Calculated properties

Q: What does PET-OMat-S (machine-learned potential) give for half-Heusler NiMnSb?
A: The frequency of the lowest Γ-point optical mode (negative values denote imaginary frequencies) is 177.2 cm^-1.

Task: estimate the PBE result for Ga1 N5 Sc4 (space group R-3m).
Answer: frequency of the lowest Γ-point optical mode (negative values denote imaginary frequencies) 92.20 cm^-1, average high-frequency dielectric constant 10.49 and orientationally averaged refractive index in the long-wavelength limit 3.239

Task: estimate the PET-OMAD-S (machine-learned potential) result for Mg5 Pt5 Sr2 (space group Amm2).
Answer: frequency of the lowest Γ-point optical mode (negative values denote imaginary frequencies) 33.11 cm^-1

Q: What does r2SCAN give for Ge1 Si2 Sn1 (space group P-4m2) (+1% biaxial (110) strain at constant perpendicular cell length)?
A: The frequency of the lowest Γ-point optical mode (negative values denote imaginary frequencies) is 86.43 cm^-1.